Relaxed structures from a DFT study of SiHCl3 adsorbed on Si-terminated NiSi2(111) precovered with 7.8 CO per nm²

They can include metastable forms and reference structures, such as a clean host or a free molecule. Learned potentials proposed many of the starting structures, and made any amorphous part.

A slab (C9Cl3HNi36O9Si73), relaxed in rev-vdW-DF2 with the first 54 atoms held:
131
Lattice="11.5344 0 0 -5.7672 9.9891 0 0 0 30" pbc="T T F"
Si 0 2.22 6
Si 3.845 2.22 6
Si 7.69 2.22 6
Si -1.922 5.55 6
Si 1.922 5.55 6
Si 5.767 5.55 6
Si -3.845 8.879 6
Si 0 8.879 6
Si 3.845 8.879 6
Ni 1.922 1.11 6.785
Ni 5.767 1.11 6.785
Ni 9.612 1.11 6.785
Ni 0 4.44 6.785
Ni 3.845 4.44 6.785
Ni 7.69 4.44 6.785
Ni -1.922 7.769 6.785
Ni 1.922 7.769 6.785
Ni 5.767 7.769 6.785
Si 0 0 7.57
Si 3.845 0 7.57
Si 7.69 0 7.57
Si -1.922 3.33 7.57
Si 1.922 3.33 7.57
Si 5.767 3.33 7.57
Si -3.845 6.659 7.57
Si 0 6.659 7.57
Si 3.845 6.659 7.57
Si 1.922 1.11 9.139
Si 5.767 1.11 9.139
Si 9.612 1.11 9.139
Si 0 4.44 9.139
Si 3.845 4.44 9.139
Si 7.69 4.44 9.139
Si -1.922 7.769 9.139
Si 1.922 7.769 9.139
Si 5.767 7.769 9.139
Ni 0 0 9.924
Ni 3.845 0 9.924
Ni 7.69 0 9.924
Ni -1.922 3.33 9.924
Ni 1.922 3.33 9.924
Ni 5.767 3.33 9.924
Ni -3.845 6.659 9.924
Ni 0 6.659 9.924
Ni 3.845 6.659 9.924
Si 0 2.22 10.709
Si 3.845 2.22 10.709
Si 7.69 2.22 10.709
Si -1.922 5.55 10.709
Si 1.922 5.55 10.709
Si 5.767 5.55 10.709
Si -3.845 8.879 10.709
Si 0 8.879 10.709
Si 3.845 8.879 10.709
Si 0.021 0.02 12.263
Si 3.88 0.005 12.296
Si 7.71 0.021 12.284
Si -1.895 3.373 12.277
Si 1.932 3.352 12.282
Si 5.773 3.358 12.276
Si 3.826 6.648 12.301
Si 7.691 6.648 12.294
Si 0.005 6.657 12.316
Ni 0.016 2.247 13.044
Ni 3.856 2.261 13.029
Ni 7.725 2.283 13.011
Ni -3.832 8.876 12.971
Ni 0.045 8.884 13.041
Ni 3.877 8.886 12.988
Ni 1.907 5.537 13.096
Ni 5.746 5.549 13.083
Ni -1.93 5.557 13.092
Si 1.943 1.098 13.797
Si 5.799 1.13 13.787
Si 9.627 1.116 13.824
Si -1.897 7.802 13.889
Si 1.955 7.779 13.899
Si 5.798 7.789 13.872
Si -0.03 4.459 14.017
Si 3.809 4.463 14.029
Si 7.671 4.493 13.989
Si -3.82 8.891 15.341
Si 3.917 8.912 15.339
Si -0.002 2.227 15.429
Si 3.893 2.208 15.407
Si 7.782 2.286 15.353
Si 1.84 5.589 15.549
Si 5.721 5.625 15.502
Si -1.985 5.661 15.518
Si 0.099 8.926 15.626
Ni 1.988 1.098 16.034
Ni 5.932 1.202 16
Ni 9.684 1.064 16.096
Ni 2.082 7.777 16.149
Ni 5.865 7.814 16.133
Ni -1.9 7.863 16.131
Ni -0.111 4.391 16.366
Ni 3.722 4.392 16.375
Ni 7.599 4.416 16.351
Si 1.812 3.222 16.953
Si 9.481 3.233 16.994
Si 5.619 3.31 17.031
Si 3.933 7.393 17.353
C 0.994 8.38 17.564
Si -0.564 7.363 17.828
Si -4.21 7.45 17.812
Si 3.076 0.251 17.875
Si 11.13 0.363 17.855
Si 7.304 0.966 17.961
C 5.577 1.669 17.966
C 9.11 1.656 17.993
C 3.79 5.487 18.018
C 7.729 5.486 18.025
C -2.566 8.365 18.006
C 1.403 1.095 18.054
C -0.023 5.419 18.056
C 5.306 8.468 18.054
O 1.472 2.468 18.447
O 1.42 9.334 18.43
O 4.439 1.043 18.48
O 10.038 1.146 18.925
O -1.64 7.867 19.021
O 6.201 7.886 19.015
O 0.305 5.067 19.146
O 8.042 5.107 19.113
O 3.691 5.216 19.171
Cl 7.793 1.335 21.084
Cl 4.956 3.099 21.206
Cl -0.874 9.768 21.627
Si 5.941 1.492 21.98
H 6.15 1.672 23.429

A slab (C9Cl3HNi36O9Si73), relaxed in rev-vdW-DF2 with the first 54 atoms held:
131
Lattice="11.5344 0 0 -5.7672 9.9891 0 0 0 30" pbc="T T F"
Si 0 2.22 6
Si 3.845 2.22 6
Si 7.69 2.22 6
Si -1.922 5.55 6
Si 1.922 5.55 6
Si 5.767 5.55 6
Si -3.845 8.879 6
Si 0 8.879 6
Si 3.845 8.879 6
Ni 1.922 1.11 6.785
Ni 5.767 1.11 6.785
Ni 9.612 1.11 6.785
Ni 0 4.44 6.785
Ni 3.845 4.44 6.785
Ni 7.69 4.44 6.785
Ni -1.922 7.769 6.785
Ni 1.922 7.769 6.785
Ni 5.767 7.769 6.785
Si 0 0 7.57
Si 3.845 0 7.57
Si 7.69 0 7.57
Si -1.922 3.33 7.57
Si 1.922 3.33 7.57
Si 5.767 3.33 7.57
Si -3.845 6.659 7.57
Si 0 6.659 7.57
Si 3.845 6.659 7.57
Si 1.922 1.11 9.139
Si 5.767 1.11 9.139
Si 9.612 1.11 9.139
Si 0 4.44 9.139
Si 3.845 4.44 9.139
Si 7.69 4.44 9.139
Si -1.922 7.769 9.139
Si 1.922 7.769 9.139
Si 5.767 7.769 9.139
Ni 0 0 9.924
Ni 3.845 0 9.924
Ni 7.69 0 9.924
Ni -1.922 3.33 9.924
Ni 1.922 3.33 9.924
Ni 5.767 3.33 9.924
Ni -3.845 6.659 9.924
Ni 0 6.659 9.924
Ni 3.845 6.659 9.924
Si 0 2.22 10.709
Si 3.845 2.22 10.709
Si 7.69 2.22 10.709
Si -1.922 5.55 10.709
Si 1.922 5.55 10.709
Si 5.767 5.55 10.709
Si -3.845 8.879 10.709
Si 0 8.879 10.709
Si 3.845 8.879 10.709
Si 7.71 0.025 12.294
Si 1.916 3.338 12.284
Si 5.772 3.35 12.28
Si -1.905 3.363 12.271
Si 7.678 6.644 12.292
Si -0.018 6.669 12.326
Si 3.819 6.653 12.314
Si -5.743 9.985 12.262
Si -1.885 9.964 12.296
Ni -0.003 2.217 13.004
Ni 3.842 2.211 12.989
Ni 7.726 2.288 13.027
Ni -3.826 8.868 12.993
Ni 3.876 8.892 12.994
Ni -1.967 5.544 13.091
Ni 1.873 5.541 13.06
Ni 5.743 5.551 13.067
Ni 0.055 8.891 13.099
Si 1.924 1.098 13.816
Si 5.782 1.148 13.827
Si 9.63 1.111 13.858
Si -0.053 4.419 13.931
Si 3.803 4.426 13.867
Si -1.896 7.779 13.904
Si 1.977 7.766 13.938
Si 5.801 7.78 13.886
Si 7.63 4.503 14.05
Si 3.817 2.131 15.383
Si 0.007 2.18 15.404
Si 7.79 2.288 15.372
Si -3.762 8.87 15.378
Si 3.987 8.904 15.367
Si -2.025 5.617 15.549
Si 1.809 5.575 15.522
Si 5.658 5.593 15.513
Si 0.128 8.984 15.66
Ni 5.897 1.316 16.035
Ni 1.946 1.069 16.057
Ni 9.668 1.05 16.132
Ni 3.639 4.285 16.085
Ni 5.909 7.803 16.146
Ni -0.168 4.337 16.208
Ni -1.833 7.785 16.154
Ni 2.192 7.755 16.189
Ni 7.504 4.404 16.467
Si 9.487 3.266 16.965
Si 5.507 3.63 17.493
Si 4.001 7.356 17.491
C 1.004 8.544 17.479
C 0.684 5.023 17.718
Si -4.132 7.497 17.815
Si 3.093 0.319 17.877
Si 11.161 0.422 17.891
Si 7.303 1.136 17.942
Si 2.231 3.921 17.892
Si -0.462 7.451 17.884
C 9.144 1.728 18.005
C 5.534 1.799 17.961
C -2.487 8.432 17.988
C 1.435 1.172 18.064
C 3.974 4.601 18.099
C 7.846 5.559 18.058
C 5.357 8.515 18.076
O 4.149 5.948 18.426
O 1.461 9.496 18.351
O 4.418 1.148 18.516
O 1.547 2.519 18.495
O 0.301 6.009 18.487
O 10.059 1.218 18.949
O -1.555 7.967 19.031
O 6.306 7.979 19.019
O 8.359 5.21 19.081
Cl 7.791 1.401 21.142
Cl 5.1 3.374 21.251
Cl 4.778 0.067 21.692
Si 5.96 1.692 22.032
H 6.172 1.871 23.481

A slab (C9Cl3HNi36O9Si73), relaxed in rev-vdW-DF2 with the first 54 atoms held:
131
Lattice="11.5344 0 0 -5.7672 9.9891 0 0 0 30" pbc="T T F"
Si 0 2.22 6
Si 3.845 2.22 6
Si 7.69 2.22 6
Si -1.922 5.55 6
Si 1.922 5.55 6
Si 5.767 5.55 6
Si -3.845 8.879 6
Si 0 8.879 6
Si 3.845 8.879 6
Ni 1.922 1.11 6.785
Ni 5.767 1.11 6.785
Ni 9.612 1.11 6.785
Ni 0 4.44 6.785
Ni 3.845 4.44 6.785
Ni 7.69 4.44 6.785
Ni -1.922 7.769 6.785
Ni 1.922 7.769 6.785
Ni 5.767 7.769 6.785
Si 0 0 7.57
Si 3.845 0 7.57
Si 7.69 0 7.57
Si -1.922 3.33 7.57
Si 1.922 3.33 7.57
Si 5.767 3.33 7.57
Si -3.845 6.659 7.57
Si 0 6.659 7.57
Si 3.845 6.659 7.57
Si 1.922 1.11 9.139
Si 5.767 1.11 9.139
Si 9.612 1.11 9.139
Si 0 4.44 9.139
Si 3.845 4.44 9.139
Si 7.69 4.44 9.139
Si -1.922 7.769 9.139
Si 1.922 7.769 9.139
Si 5.767 7.769 9.139
Ni 0 0 9.924
Ni 3.845 0 9.924
Ni 7.69 0 9.924
Ni -1.922 3.33 9.924
Ni 1.922 3.33 9.924
Ni 5.767 3.33 9.924
Ni -3.845 6.659 9.924
Ni 0 6.659 9.924
Ni 3.845 6.659 9.924
Si 0 2.22 10.709
Si 3.845 2.22 10.709
Si 7.69 2.22 10.709
Si -1.922 5.55 10.709
Si 1.922 5.55 10.709
Si 5.767 5.55 10.709
Si -3.845 8.879 10.709
Si 0 8.879 10.709
Si 3.845 8.879 10.709
Si 3.863 0.02 12.287
Si 7.705 0.013 12.273
Si 11.522 0.009 12.282
Si -1.882 3.359 12.27
Si 1.949 3.388 12.302
Si 5.785 3.366 12.275
Si 7.685 6.647 12.29
Si 0.01 6.652 12.298
Si 3.828 6.652 12.3
Ni 0.038 2.256 13.025
Ni 3.873 2.268 13.034
Ni 7.737 2.276 13.005
Ni -3.85 8.884 12.956
Ni 0.032 8.877 13.022
Ni -1.929 5.537 13.068
Ni 5.756 5.553 13.084
Ni 3.824 8.865 13.053
Ni 1.915 5.596 13.162
Si 1.952 1.111 13.791
Si 5.812 1.129 13.768
Si 9.648 1.123 13.818
Si -1.926 7.788 13.79
Si 5.787 7.792 13.881
Si -0.012 4.465 14.002
Si 3.827 4.476 14.042
Si 7.676 4.482 13.972
Si 1.905 7.81 14.119
Si 7.802 2.291 15.347
Si -3.835 8.904 15.326
Si 0.038 2.22 15.406
Si 3.925 2.215 15.421
Si 3.847 8.904 15.423
Si 0.02 8.963 15.422
Si -1.95 5.629 15.481
Si 5.752 5.632 15.506
Si 1.865 5.673 15.652
Ni 2.019 1.107 16.027
Ni 5.968 1.165 15.991
Ni -1.919 7.826 16.001
Ni 9.723 1.074 16.087
Ni 5.854 7.825 16.149
Ni -0.072 4.367 16.337
Ni 7.642 4.425 16.331
Ni 3.778 4.41 16.389
Ni 1.868 7.94 16.615
Si 1.858 3.231 16.956
Si 9.518 3.243 16.968
Si 5.696 3.288 17.032
Si -0.296 7.253 17.442
Si 3.97 7.42 17.436
Si 3.157 0.27 17.848
Si 11.212 0.381 17.845
Si -4.066 7.481 17.765
Si 7.398 0.897 17.886
C -2.373 8.394 17.865
C 5.659 1.618 17.952
C 9.176 1.657 17.965
C 0.043 5.373 18.02
C 3.83 5.5 18.04
C 7.812 5.518 17.988
C 1.48 1.093 18.059
C 5.395 8.489 18.06
C 1.776 8.935 18.344
O 4.501 1.067 18.486
O 1.555 2.47 18.451
O -1.266 7.941 18.675
O 10.11 1.171 18.9
O 6.36 7.946 18.973
O 0.293 5.068 19.14
O 8.129 5.133 19.075
O 3.719 5.206 19.188
O 1.801 8.549 19.472
Cl 7.831 1.516 21.113
Cl 4.89 3.086 21.219
Cl -0.742 9.753 21.585
Si 5.965 1.531 21.983
H 6.134 1.695 23.439

A slab (C9Ni36O9Si72), relaxed in rev-vdW-DF2 with the first 54 atoms held:
126
Lattice="11.5344 0 0 -5.7672 9.9891 0 0 0 30" pbc="T T F"
Si 0 2.22 6
Si 3.845 2.22 6
Si 7.69 2.22 6
Si -1.922 5.55 6
Si 1.922 5.55 6
Si 5.767 5.55 6
Si -3.845 8.879 6
Si 0 8.879 6
Si 3.845 8.879 6
Ni 1.922 1.11 6.785
Ni 5.767 1.11 6.785
Ni 9.612 1.11 6.785
Ni 0 4.44 6.785
Ni 3.845 4.44 6.785
Ni 7.69 4.44 6.785
Ni -1.922 7.769 6.785
Ni 1.922 7.769 6.785
Ni 5.767 7.769 6.785
Si 0 0 7.57
Si 3.845 0 7.57
Si 7.69 0 7.57
Si -1.922 3.33 7.57
Si 1.922 3.33 7.57
Si 5.767 3.33 7.57
Si -3.845 6.659 7.57
Si 0 6.659 7.57
Si 3.845 6.659 7.57
Si 1.922 1.11 9.139
Si 5.767 1.11 9.139
Si 9.612 1.11 9.139
Si 0 4.44 9.139
Si 3.845 4.44 9.139
Si 7.69 4.44 9.139
Si -1.922 7.769 9.139
Si 1.922 7.769 9.139
Si 5.767 7.769 9.139
Ni 0 0 9.924
Ni 3.845 0 9.924
Ni 7.69 0 9.924
Ni -1.922 3.33 9.924
Ni 1.922 3.33 9.924
Ni 5.767 3.33 9.924
Ni -3.845 6.659 9.924
Ni 0 6.659 9.924
Ni 3.845 6.659 9.924
Si 0 2.22 10.709
Si 3.845 2.22 10.709
Si 7.69 2.22 10.709
Si -1.922 5.55 10.709
Si 1.922 5.55 10.709
Si 5.767 5.55 10.709
Si -3.845 8.879 10.709
Si 0 8.879 10.709
Si 3.845 8.879 10.709
Si 0.022 0.02 12.263
Si 3.882 0.006 12.296
Si 7.712 0.021 12.284
Si -1.892 3.373 12.277
Si 1.934 3.352 12.282
Si 5.776 3.358 12.276
Si 3.828 6.648 12.3
Si 7.693 6.649 12.293
Si 0.007 6.658 12.316
Ni 0.018 2.248 13.044
Ni 3.858 2.262 13.028
Ni 7.728 2.283 13.01
Ni -3.83 8.877 12.972
Ni 0.047 8.885 13.043
Ni 3.88 8.886 12.989
Ni 1.908 5.537 13.096
Ni 5.748 5.55 13.083
Ni -1.928 5.558 13.091
Si 1.946 1.099 13.797
Si 5.801 1.132 13.785
Si 9.63 1.114 13.824
Si -1.895 7.803 13.889
Si 1.959 7.779 13.901
Si 5.801 7.79 13.873
Si -0.029 4.459 14.015
Si 3.811 4.464 14.029
Si 7.674 4.494 13.984
Si 7.79 2.29 15.35
Si -3.815 8.894 15.341
Si 3.921 8.911 15.343
Si 0.001 2.228 15.43
Si 3.898 2.207 15.406
Si 1.845 5.586 15.548
Si 5.728 5.626 15.501
Si -1.979 5.663 15.517
Si 0.107 8.927 15.631
Ni 1.993 1.102 16.033
Ni 5.937 1.206 15.997
Ni 9.688 1.063 16.096
Ni 2.091 7.769 16.15
Ni 5.871 7.815 16.134
Ni -1.895 7.864 16.13
Ni 7.606 4.418 16.342
Ni -0.108 4.394 16.364
Ni 3.729 4.391 16.373
Si 1.816 3.226 16.952
Si 9.488 3.231 16.997
Si 5.629 3.312 17.027
Si 3.938 7.382 17.359
C 1.001 8.38 17.56
Si -0.559 7.371 17.83
Si -4.196 7.46 17.808
Si 3.08 0.264 17.877
Si 11.126 0.36 17.859
Si 7.306 0.961 17.907
C 5.581 1.679 17.977
C 9.106 1.657 18
C 0.007 5.432 18.049
C 3.849 5.468 18.027
C 7.783 5.507 18.001
C -2.554 8.38 18.005
C 1.401 1.097 18.052
C 5.312 8.463 18.053
O 1.464 2.47 18.443
O 1.434 9.341 18.418
O 4.442 1.056 18.491
O 10.028 1.134 18.928
O -1.625 7.893 19.022
O 6.213 7.885 19.01
O 0.392 5.09 19.123
O 8.179 5.139 19.067
O 3.841 5.183 19.179
